{"formula": "wurtzite-derived beryllium silicon nitride", "case": "(100) facet, 10.0 Å thick layer", "xc": "DFT (PBEsol)", "ionization potential (IP) [eV]": 5.80}
{"formula": "Ag₂GeS₃", "sg": "Cmc2₁", "xc": "DFT (r2SCAN)", "ΔHf [eV per atom]": -0.30, "expt.": "formation enthalpy = -198 kJ/mol (298 K, EMF)"}
{"formula": "RuO2", "sg": "P42/mnm", "xc": "DFT (PBEsol)", "DOS within ~0.4 eV of EF [states/eV per atom]": 0.690}
{"formula": "B₃NPAs", "sg": "Cm", "case": "neutral N-on-As antisite defect, 24-atom host supercell, chemical potentials taken from the elemental phases", "xc": "DFT (PBEsol)", "remark": "doubtful: this method may have relaxed the cell to another structure than the given one", "energy of formation [eV]": -0.68}